{"formula": "1T-SnS₂", "case": "carriers: holes", "xc": "PBEsol, with HSE06's band energies", "percentage of hole resistivity due to acoustic phonon scattering (rounded to the nearest 5%) [%]": 40, "hole density-of-states effective mass (HSE06 bands) [m_0]": 4.73}
{"formula": "chalcopyrite CuAlTe₂", "xc": "PBEsol, with HSE06's band energies", "percentage of hole resistivity due to acoustic phonon scattering (rounded to the nearest 5%) [%]": 10, "momentum relaxation time τm for holes [fs]": 94, "μh along c (tetragonal, trigonal or hexagonal) [cm²/(V s)]": 380, "full-matrix-element hole mobility along the axis where it is largest [cm²/(V s)]": 380, "thermopower magnitude at a hole density of 10¹⁸ cm⁻³ from the same model [μV/K]": 390, "hole density-of-states effective mass (HSE06 bands) [m_0]": 0.52}
{"formula": "hexagonal diamond Si", "case": "carriers: holes", "xc": "PBEsol, with HSE06's band energies", "percentage of hole resistivity due to acoustic phonon scattering (rounded to the nearest 5%) [%]": 35, "hole density-of-states effective mass (HSE06 bands) [m_0]": 0.45}
{"formula": "bct-BN", "case": "carriers: holes", "xc": "PBEsol, with HSE06's band energies", "percentage of hole resistivity due to acoustic phonon scattering (rounded to the nearest 5%) [%]": 35, "hole density-of-states effective mass (HSE06 bands) [m_0]": 1.94}
{"formula": "wurtzite Ge₀.₅Si₀.₅", "sg": "P6₃mc", "case": "carriers: holes", "xc": "PBEsol, with HSE06's band energies", "percentage of hole resistivity due to acoustic phonon scattering (rounded to the nearest 5%) [%]": 30, "hole density-of-states effective mass (HSE06 bands) [m_0]": 0.28}
{"formula": "YAuS2", "sg": "R-3m", "case": "carriers: holes", "xc": "PBEsol, with HSE06's band energies", "percentage of hole resistivity due to acoustic phonon scattering (rounded to the nearest 5%) [%]": 0.00, "hole density-of-states effective mass (HSE06 bands) [m_0]": 0.51}
{"formula": "Be5Te4S", "sg": "P21", "xc": "PBEsol, with HSE06's band energies", "percentage of hole resistivity due to acoustic phonon scattering (rounded to the nearest 5%) [%]": 15, "momentum relaxation time τm for holes [fs]": 140, "full-matrix-element hole mobility along the axis where it is largest [cm²/(V s)]": 650, "thermopower magnitude at a hole density of 10¹⁸ cm⁻³ from the same model [μV/K]": 350, "hole density-of-states effective mass (HSE06 bands) [m_0]": 0.50, "weighted hole mobility μ(m*_DOS/me)^(3/2) [cm²/(V s)]": 160}
{"formula": "Au₂GaAlO₄", "sg": "P3̄m1", "case": "carriers: holes", "xc": "PBEsol, with HSE06's band energies", "percentage of hole resistivity due to acoustic phonon scattering (rounded to the nearest 5%) [%]": 10, "hole density-of-states effective mass (HSE06 bands) [m_0]": 3.49}